| crystal | system | theory | remark | quadrupole coupling C_Q of ¹⁷O [MHz] |
|---|---|---|---|---|
| InGaZnO4 (amorphous, low density, 5.24 g/cm³) | O atom (bonded to 1 In and 2 Ga at 1.82 to 2.26 Å), pristine structure from quench run 6 | HSE06 on r2SCAN geometries | such values missed their lab check; a learned potential made the glass | 5.87 |